| Formula | Symmetry | Case | Functional | Remark | Result |
|---|---|---|---|---|---|
| IrWO5 | Amm2 | neutral W-on-Ir antisite, 28-atom cell | DFT-PBEsol | - | DOS within ~0.4 eV of E_F 0.317 states/eV per atom |
| beta-molybdenum diboride | R-3m, No. 166 | Co_Mo, 1-in-8 replacement | AM05 | - | DOS within ~0.4 eV of E_F 0.387 states/eV per atom; DOS spin polarization near E_F 0.75 %; total magnetic moment per cell 1.005 μB; highest spin moment of any atom 0.684 μB |
| BiIr2Ca5 | Fmmm, No. 69 | - | DFT (LDA) | - | DOS within ~0.4 eV of E_F 0.431 states/eV per atom |
| Nb3Se4 | P63/m, No. 176 | La_Nb, 1-in-12 replacement | DFT-PBEsol | - | DOS within ~0.4 eV of E_F 0.413 states/eV per atom |
| RhSi2 | C2/m, No. 12 | Au_Rh (site 2 of 2), 1-in-12 replacement | MS-PBEl | - | DOS within ~0.4 eV of E_F 0.225 states/eV per atom |
| θ-Al2Cu | I4/mcm | Nb substituting for Cu, 25% Nb | AM05 | - | DOS within ~0.4 eV of E_F 0.422 states/eV per atom |
| Mn3V2Ta | P4/mmm, No. 123 | Va_V^{0}, 24 atoms/cell | DFT-r2SCAN | doubtful | DOS within ~0.4 eV of E_F 0.564 states/eV per atom; DOS spin polarization near E_F -9.82 %; total magnetic moment per cell 6.418 μB; highest spin moment of any atom 2.552 μB |
| AgTeF6 | Fm-3m | neutral Ag vacancy, 32-atom cell | DFT-PBEsol | - | DOS within ~0.4 eV of E_F 0.176 states/eV per atom |
| Fe12CoGe3 | Pm-3m | Si substituting for Ge, 1 in 6 | WC | - | DOS within ~0.4 eV of E_F 1.063 states/eV per atom; DOS spin polarization near E_F -6.48 %; total magnetic moment per cell 46.24 μB; highest spin moment of any atom 2.410 μB |
| NbTa2Hf3C6 | P-3m1, No. 164 | - | OFR2 | - | DOS within ~0.4 eV of E_F 0.281 states/eV per atom |
| Ir7Ti4Si6 | Im-3m, No. 229 | Nb_Ti, 1-in-8 replacement | DFT-HSE06 | - | DOS within ~0.4 eV of E_F 0.491 states/eV per atom |
| CaYNi2As2 | P-3m1 | Zr substituting for Ca, 1 in 4 | DFT-HSE06 | - | DOS within ~0.4 eV of E_F 0.233 states/eV per atom |
| Al2VTi3C2 | P-3m1, No. 164 | B_C (site 2 of 3), x_B = 8.33% | DFT-PBEsol | - | DOS within ~0.4 eV of E_F 0.451 states/eV per atom |
| Bi2NiZr4 | I4/mcm, No. 140 | - | vdW-DF3-opt2 | - | DOS within ~0.4 eV of E_F 1.034 states/eV per atom |
| 2H-niobium disulfide | - | Sb_Nb, 1-in-8 replacement | rVV10 | - | DOS within ~0.4 eV of E_F 0.605 states/eV per atom |
| D022 NbPd3 | I4/mmm | Li substituting for Pd (site 1 of 2), 6.67% Li | DFT-HSE06 | - | DOS within ~0.4 eV of E_F 0.374 states/eV per atom |
| IrTiGe | P63/mmc, No. 194 | Zr_Ti, 1-in-12 replacement | DFT-HSE06 | - | DOS within ~0.4 eV of E_F 0.449 states/eV per atom |
| V8Ti3Zr | P3m1, No. 156 | Fe_V (site 1 of 4), 1-in-24 replacement | DFT-PBEsol | - | DOS within ~0.4 eV of E_F 1.610 states/eV per atom |
| Pt8Ba4As3P | C222, No. 21 | - | DFT-HSE06 | - | DOS within ~0.4 eV of E_F 0.271 states/eV per atom; ΔH_mix relative to BaPt2P (I41/amd) and BaPt2As (I41/amd) -2.826 meV/atom |
| Co3WTi4 | P4/mmm, No. 123 | - | BEEF-vdW | - | DOS within ~0.4 eV of E_F 1.062 states/eV per atom |
| GaPd12Mg3 | P4/mmm, No. 123 | - | vdW-DF-cx | - | DOS within ~0.4 eV of E_F 0.805 states/eV per atom |
| InZrSb2 | Amm2, No. 38 | Zr_Sb^{0} (5-fold site), 24 atoms/cell | r2SCAN+D3(BJ)-ATM+SOC | - | DOS within ~0.4 eV of E_F 0.436 states/eV per atom |
| Ir3Si | I4/mcm, No. 140 | Bi_Si, x_Bi = 25% | r2SCAN+rVV10 | doubtful: the average over energy may be far from the value at the Fermi level itself, and can even change the other way | DOS within ~0.4 eV of E_F 0.534 states/eV per atom |
| Ag2CaLi2As2 | R-3m, No. 166 | As_Ag^{0}, 28 atoms/cell | DFT-PBEsol | - | DOS within ~0.4 eV of E_F 0.140 states/eV per atom |
| ZrTi4Se10 | P-3m1 | neutral Se interstitial, 45-atom cell | DFT-r2SCAN | - | DOS within ~0.4 eV of E_F 0.284 states/eV per atom |
| ZnIr2Cr | P4/mmm, No. 123 | - | vdW-DF3-opt2 | - | DOS within ~0.4 eV of E_F 0.733 states/eV per atom |
| Sc4ZrCu | P4/mmm | neutral Cu interstitial, 24-atom cell | DFT-r2SCAN | - | DOS within ~0.4 eV of E_F 1.140 states/eV per atom |
| La2Cu3Ga | Fmmm | - | DFT-PBEsol | - | DOS within ~0.4 eV of E_F 0.817 states/eV per atom |
| AuPdCa2 | P4/mmm, No. 123 | H_i^{0}, 32 atoms/cell | optB88-vdW | - | DOS within ~0.4 eV of E_F 0.466 states/eV per atom |
| Ru8PbB9 | Cc | middle pair | DFT-r2SCAN | - | DOS within ~0.4 eV of E_F 0.259 states/eV per atom |
| Al3Ag5 | P-4m2, No. 115 | Ga_Al (next to 8 Ag and 4 Al), 1-in-12 replacement | DFT-r2SCAN | - | DOS within ~0.4 eV of E_F 0.257 states/eV per atom |
| FeRuCaSi2 | I-4m2, No. 119 | Cu_Fe, 1-in-5 replacement | DFT-HSE06 | doubtful: the average over energy may be far from the value at the Fermi level itself, and can even change the other way | DOS within ~0.4 eV of E_F 0.410 states/eV per atom |